compound & system & functional & remark & harmonic wavenumber (intensity-weighted mean) [cm-1] \\
\hline
otherwise H-covered Si(001)-2×1 & band of the bend of GeH bonded to Ge and two Si (2 modes per cell) at the reacting site after the step SiH4(g) → SiH3* + H* (at the two atoms of one dimer (bare Ge and bare Ge)), 2.4 nm² cell & rev-vdW-DF2 & the product may have lower forms & 540 \\